DFT results

We ran rVV10 on In3GaSe3S [Cm, no. 8] (+1% axial strain in the [001] direction) and found that its strain energy is 0.490 meV atom⁻¹ and its axial stress under uniaxial loading (tensile positive) is 0.551 GPa.
When Li3Cl2At [Imm2, no. 44] ((001) in-plane biaxial strain of +2.4%, no out-of-plane cell relaxation) is calculated with rev-vdW-DF2, the strain energy is 3.788 meV atom⁻¹ and the average in-plane stress (tensile positive) is 1.016 GPa.
When 15R-ZnS [R3m] (+4.5% biaxial strain in the (0001) plane, other dimensions held) is calculated with r²SCAN+D4, the strain energy is 42.41 meV atom⁻¹ and the average in-plane stress (tensile positive) is 7.066 GPa.
We ran TM on Ba3SrTa2O9 [P-3m1, no. 164] (ε_biax = +2.4% in the (10-10) plane) and found that its strain energy is 9.243 meV atom⁻¹ and its average in-plane stress (tensile positive) is 4.013 GPa.
We ran PBEsol on Al3PAsSb [Cm, no. 8] (applied [010]–[001] shear of +4.5%) and found that its strain energy is 5.980 meV atom⁻¹ and its shear stress is 1.776 GPa.
When Mg2Cd2HgSeTe4 [Cm, no. 8] (ε_biax = -2% in the (010) plane) is calculated with SCAN+rVV10, the strain energy is 6.110 meV atom⁻¹ and the average in-plane stress (tensile positive) is -1.397 GPa.
When ZnAl2O4 spinel (ε_biax = -3% in the (110) plane) is calculated with r2SCAN, the strain energy is 23.18 meV atom⁻¹ and the average in-plane stress (tensile positive) is -13.38 GPa.
When Ge3Si5 [R3m, no. 160] (+1.6% [0001] uniaxial strain, lateral dimensions fixed) is calculated with GFN1-xTB (tight binding), the strain energy is 2.620 meV atom⁻¹ and the axial stress under uniaxial loading (tensile positive) is 2.270 GPa.